1. gas-phase reaction Pd(C5Me5)2 → Pd(C5Me5) + C5Me5: ωB97M-V//PBE0-D3(BJ) (remark: not checked against measurements; a ground state's spin is unsure) ΔG_r at 700 K and 1 bar 91 kJ/mol
2. Si(111), with one Cl on each top Si atom, Cl atom (bonded to Si of the surface) of reacted ClF3 (split into Cl (on Si), 2 × F (on Si) and Cl2FSi (with Cl2Si from the slab, with no bond to the surface)), coverage 0.87 per nm²: r²SCAN ΔSCF on r²SCAN+rVV10 geometries (remark: other products may be lower) Cl 2p3/2 core-level binding energy (CLBE, from the surface's pre-adsorption vacuum level, aligned to one measured peak) 204.43 eV
3. aqueous reaction Si(NH₂)₂(OH)-NHSiH₃ + F⁻ (Si–N cleavage, SiN_x cluster model), explicit solvation by 6 further H2O, 1 mol dm⁻³ etchant, by an associative mechanism: B3LYP-D4/C-PCM (remark: this method missed its lab check; ωB97M-V's Si-N barriers are far below those from measured etch rates) increase in Gibbs energy at 25 °C across the pair of points setting the barrier in ωB97M-V 63.4 kJ/mol
4. Mo(N(CH₃)₂)4(ads) → Mo(CH₃NCH₂)(N(CH₃)₂)3(ads) + H(ads) on the Mo(110) surface precovered with 9.1 NH per nm², 1.75 nm² surface supercell: rev-vdW-DF2 (remark: this method missed its lab check on clean surfaces' barriers; the layer has a lower arrangement that the search missed; the layer rearranges into a higher form than its reference, and a lower one may exist) energy of the activated complex relative to the reactant in the gas phase -0.81 eV, transition-state destabilization relative to the clean surface, both energies referenced to the gas (positive = less stable) 2.80 eV